| Formula | Space group | System | Method | Remark | Result |
|---|---|---|---|---|---|
| Pt1 Si1 Y2 | #38 | neutral Si-site vacancy, relative to the pure elements, supercell of 24 atoms | GAM | doubtful: it includes the strain energy of another functional's geometry | formation enthalpy 1.49 eV |
| alpha-Nb2C | #62 | Cr-on-Nb substitution (site 2 of 2), substitution level 1/16 | LDA | - | density of electronic states g(E) within roughly 0.4 eV on either side of the Fermi level 0.489 states/eV per atom |
| Al2 Ni1 Ta1 | #123 | (1 1 0)-oriented surface, 10.0 Å thick | TASK | - | vacuum work function 4.15 eV |
| Ir3CuAl4 | P4/mmm | (110) surface, 4.2 Å film | PBEsol | doubtful | density of electronic states g(E) within roughly 0.2 eV on either side of the Fermi level 0.543 states/eV per atom |
| Zn3Sn2SiO9 | C2 | - | SevenNet-0+D3(BJ) (machine-learned potential) | - | E_form -1.66 eV per atom |
| CrSi2-type TaGe2 | - | (11-20)-oriented surface, 6.6 Å thick | PBEsol | - | E_surf 1.75 J/m^2 |
| Pt3 Ru4 | #139 | (1 1 0)-oriented surface, 9.5 Å thick | HSE06 | - | vacuum work function 5.18 eV |
| ordered MoS1.2Se0.8 | #8 | freestanding sheet, 2-layer-thick film | rVV10 | - | calculated electronic band gap 1.09 eV |
| InAl5P2As4 | P1 | neutral Al-on-As antisite (site 1 of 4), 24-atom cell, from the pure elements | LDA | doubtful: it includes the strain energy of another functional's geometry | formation enthalpy 3.48 eV |
| Fe3 Sn1 | - | (10-10)-cut slab, t ≈ 9 Å, outermost Sn atoms replaced with Pb | r2SCAN | - | magnetic moment 1.90 μB/atom |
| Lu2 O7 Si2 | #11 | neutral O-site vacancy (site 1 of 5), relative to the pure elements, supercell of 44 atoms | PBEsol | - | formation enthalpy 5.69 eV |
| Pt5 Sc2 Zn1 | #55 | (1 0 0)-oriented surface, 11.1 Å thick | HSE06 | - | calculated electronic band gap 0.00 eV |
| NbMo2SSe5 | Cm | - | r2SCAN+D3(BJ) | - | mean interlayer distance 6.322 angstrom |
| Fe2 O4 Y1 | #10 | Ga-on-Fe substitution, substitution level 1/8 | HSE06 | doubtful: the cells may differ in a second way, such as a distortion that only some of them made, so their differences needn't come from the stated change | calculated largest energy gap near the Fermi level 1.456 eV; calculated HOMO-LUMO gap 1.456 eV; max. atomic spin moment ms 4.036 μB |
| Ba1 O3 Ti1 | #20 | As-on-O substitution (site 5 of 5), substitution level 1/18 | MACE-MPA-0 (machine-learned potential) | - | substitution energy E_sub 6.70 eV |
| Al4 As1 P1 Sb2 | #38 | neutral As-site vacancy, supercell of 48 atoms | PBEsol | - | average nearest-neighbor outward relaxation at the defect site -0.367 angstrom; maximum displacement of a host atom from its unrelaxed position 0.536 angstrom |